Formula & Theory & Remark & Migration barrier of the pair of substitutional Au and a vacancy on Cu sites (along [1-10]) [eV] & Migration barrier of the pair of substitutional Au and a vacancy on Cu sites (along [33-2]) [eV] \\
\hline
boundary diffusion of Au in fcc Cu along the Σ11 (113)[1$\bar{1}$0] symmetric tilt boundary & GGA-PBEsol & the same calculation in r2SCAN missed its lab check & 0.52 & 1.04 \\